Simulation summary

When the reaction O-Si(SiCl3)Cl(OH)* + H2O → O-Si(SiCl3)(OH)2* + HCl (co-reactant's ligand exchange; following O-H* + Si2Cl6 → O-Si(SiCl3)Cl2* + HCl and then O-Si(SiCl3)Cl2* + H2O → O-Si(SiCl3)Cl(OH)* + HCl; the grafted Si is bonded to one O of the surface; SiCl3 = trichlorosilyl) on α-cristobalite SiO2(101) with 4.9 single silanols per nm² (1.63 nm² cell) is calculated with HSE06-D3(BJ)//r²SCAN+rVV10 with a ωB97M-V cluster correction (remark: r2SCAN+rVV10 missed its lab check on barriers; a higher saddle may lie on the way; a lower path may exist), the energy barrier relative to the adsorbed reactants is 1.34 eV, the transition state energy E_TS referenced to the non-interacting reactants is 0.59 eV and the reverse barrier height measured from the adsorbed product state is 0.95 eV.

We ran HSE06-D3(BJ)//r²SCAN+rVV10 on the ligand transfer F* + Ga(NMe2)3 → NMe2* + GaF(NMe2)2, which hands NMe2 to a top Al atom (originally bonded to 5 F) on 5-coordinate surface site on α-AlF3(01-12) (1.92 nm² cell) (remark: r2SCAN+rVV10 missed its lab check on barriers; a higher saddle may lie on the way; a lower path may exist; the saddle may be that of another motion) and found that its activation barrier relative to the adsorbed state is 1.75 eV, its apparent activation barrier relative to the separated reactants is -1.40 eV and its activation energy of the reverse reaction, measured from the adsorbed products is 0.77 eV.

We ran RPBE//r²SCAN+rVV10 on the reaction GeH3SiH3(g) → GeH2SiH3* + H* (dissociative adsorption) at the two atoms of one dimer (bare Si and bare Si) on otherwise H-terminated Si(001)-(2×1) (2.36 nm² cell) (remark: r2SCAN+rVV10 missed its lab check on barriers) and found that its energy barrier relative to the adsorbed reactants is 0.21 eV, its transition state energy E_TS referenced to the non-interacting reactants is 0.29 eV, its reverse activation energy is 2.06 eV and its overall energy barrier (largest rise from any state to a subsequent one) is 0.29 eV.

We ran rev-vdW-DF2//r²SCAN+rVV10 on the reaction SiH3* → SiH2* + H* (further dissociation; following SiH3(NiPr2) → SiH3* + NiPr2*; the grafted Si is bonded to one O of the surface) on clean (0001) surface of the α polymorph of Al2O3 (1.37 nm² cell) (remark: not checked against measurements) and found that its E_act is 0.26 eV and its reverse activation energy is 0.74 eV.